DFT results

Crystal, Space group, System, Theory, Remark, Energy of formation [eV/atom], experiment
MoTiSe2Te2, "P3m1, No. 156", -, r²SCAN+D3(BJ), -, -0.7, -
SnPbCl6, "Pmma, No. 51", -, DFT (r2SCAN), doubtful: it includes the strain energy of another functional's geometry, -0.9, -
ZrC, "P63mc, No. 186", initialized in form 1 of P63mc, RPBE, doubtful: it includes the strain energy of another functional's geometry, -0.4, ZrC (Fm-3m): formation enthalpy -0.974 eV/atom (298 K)
InAlN2, "P4/mmm, No. 123", -, DFT (PBEsol), -, -0.3, -
FeNi, "R-3m, No. 166", -, DFT (LDA), -, 0.0, -
B2 WMo, Pm-3m, -, DFT (LDA), -, 0.0, -
Al2In4P5Sb, "Pm, No. 6", -, PET-OMAD-S (machine-learned potential), -, -0.3, -
SnRh2Ni, "Fm-3m, No. 225", -, revPBE, doubtful: it includes the strain energy of another functional's geometry, -0.2, -
ZnO, -, -, DFT (r2SCAN), doubtful: it includes the strain energy of another functional's geometry, -1.7, "formation enthalpy -348.3 kJ/mol (zincite, 298 K)"
Al2ZnSe4, "Fd-3m, No. 227", -, DFT (PBE), -, -0.8, -
VNbS5, "Pmn21, No. 31", -, DFT (PBEsol), doubtful: it includes the strain energy of another functional's geometry, -0.6, -
MgHg4SeTe4, "I-4, No. 82", -, DFT (r2SCAN), -, -0.4, -
Ru4GeSi3, R3, -, DFT (PBEsol), -, -0.6, -
Al3CuIrMo3, "P3m1, No. 156", -, DFT (PBEsol), -, -0.1, -
Sn2SSe, "P4/mmm, No. 123", -, PET-OMAD-S (machine-learned potential), -, -0.4, -
TlCo22C6, "Fm-3m, No. 225", -, DFT (PBE), -, 0.2, -
Mg8SSe4Te3, "P3m1, No. 156", -, DFT (LDA), doubtful: it includes the strain energy of another functional's geometry, -1.1, -
Cu2La2SrO6, "I4/mmm, No. 139", -, revTPSS, doubtful: it includes the strain energy of another functional's geometry, -2.3, -
In2Li, "P-3m1, No. 164", -, PBEsol+D3(BJ), doubtful: it includes the strain energy of another functional's geometry, -0.2, -
PbGe11, "P3m1, No. 156", -, RPBE, -, 0.1, -
Fe7Ge4, "P-6m2, No. 187", -, DFT (LDA), doubtful: it includes the strain energy of another functional's geometry, -0.1, -
HgMgTe10, "C2/m, No. 12", -, DFT (LDA), -, 0.0, -
Bi6Cd8NaCs, "Pmmm, No. 47", -, MACE-MPA-0 (machine-learned potential), -, -0.1, -
ZnCu2O3, "Immm, No. 71", -, DFT (PBEsol), doubtful: it includes the strain energy of another functional's geometry, -0.8, -